Simulation summary

| compound | space group | method | result |
|---|---|---|---|
| ordered Ga0.5Al0.5O | R-3m, no. 166 | r²SCAN | density 5.19 g/cm³; energy above competing phases 97 meV/atom; cohesive energy 5.44 eV/atom; states at Fermi level 0.01 per eV per atom |
| BaRhSiH | P4/nmm, no. 129 | r²SCAN | density 5.50 g/cm³; energy above competing phases 37 meV/atom; cohesive energy 4.42 eV/atom; states at Fermi level 0.25 per eV per atom |
| TiV2O7 | C2, no. 5 | r2SCAN+U | density 3.64 g/cm³; energy above competing phases 70 meV/atom |
| K2Hg3NiO6 | R-3, no. 148 | r2SCAN+U | density 6.78 g/cm³; energy above competing phases 56 meV/atom |
| Zn9Ga4Te11 | Pm, no. 6 | r²SCAN | density 5.51 g/cm³; energy above competing phases 22 meV/atom; cohesive energy 2.54 eV/atom |
| Mg5ZrAg4In2 | P4/mmm, no. 123 | r²SCAN | density 6.26 g/cm³; energy above competing phases 33 meV/atom; cohesive energy 2.78 eV/atom; states at Fermi level 0.30 per eV per atom |
| BiCuO2 | P21/m, no. 11 | r2SCAN+U | density 7.80 g/cm³; energy above competing phases 32 meV/atom |
| Pt2Ga | Fm-3m | r²SCAN | density 15.45 g/cm³; energy above competing phases 19 meV/atom; states at Fermi level 0.34 per eV per atom |